DFT results

Task: estimate the optB88-vdW result for Pb_Ge (4-fold site) in BaIrGe3 in No. 107 (1 in 15).
Answer: DOS within ~0.4 eV of E_F 0.430 states/eV per atom

Task: estimate the PBEsol+D3(BJ) result for Cs3RbBi4H4 in No. 1 (remark: doubtful: it includes the strain energy of another functional's geometry).
Answer: ΔE_mix vs. C2/m CsBiH and C2/m RbBiH 3.703 meV per atom

Q: What does revTPSS give for the (001) K2Pd3Te4 surface in No. 69 (13.5 Å film)?
A: The IP is 3.54 eV.

Task: estimate the PBEsol result for V_O^{0} (4-fold site) in BaTa2O6 in No. 123 (36-atom cell) (remark: doubtful: the moment doesn't fit the electron count, so bands are partly filled on this k-mesh).
Answer: net μ_spin per cell 1.304 μB and largest local magnetic moment (spin contribution) 0.109 μB

Q: What does r²SCAN give for Sr_Ba in BaGaBO3F2 in No. 176 (1 in 6)?
A: The lattice parameter a is 4.879 angstrom, the lattice parameter c is 9.499 angstrom, the average distance from the impurity site to the 12 nearest atoms is 2.830 angstrom and the relative change in mean atomic volume is -1.415 %.

Q: What does r²SCAN give for the (11-20) RbLaS2 surface in No. 166 (6.4 Å film)?
A: The surface formation energy is 0.72 J m⁻².

Q: What does LDA give for V_Pd^{0} (6-fold site) in Pd5Se8 in No. 119 (26-atom cell, Pd-rich) (remark: doubtful: it includes the strain energy of another functional's geometry)?
A: The defect formation enthalpy ΔH_f is 2.16 eV.

Q: What does r²SCAN give for Mn substituting for Ni (site 1 of 4) in Fe4Pt3Ni7 in P4/mmm (14.3% Mn)?
A: The DOS within ~0.4 eV of E_F is 0.793 states/eV per atom, the spin polarisation near the Fermi level is -48.62 %, the net μ_spin per cell is 20.58 μB and the largest local magnetic moment (spin contribution) is 3.743 μB.

Task: estimate the r²SCAN result for LaOH in No. 216.
Answer: E_form -2.40 eV/atom

Task: estimate the HSE06 result for Ta substituting for Nb in Hf3NbMo2N6 in R3 (1 in 4).
Answer: substitution energy E_sub 0.02 eV

Task: estimate the HSE06 result for the (11-20) La3P2S surface in No. 164 (8.4 Å film).
Answer: work function Φ 2.66 eV

Task: estimate the r2SCAN+D3(BJ)-ATM result for V_Cd^{0} (site 6 of 6) in Cd6SSeTe4 in No. 156 (36-atom cell) (remark: doubtful: the moment doesn't fit the electron count, so bands are partly filled on this k-mesh).
Answer: net μ_spin per cell 1.109 μB and largest local magnetic moment (spin contribution) 0.196 μB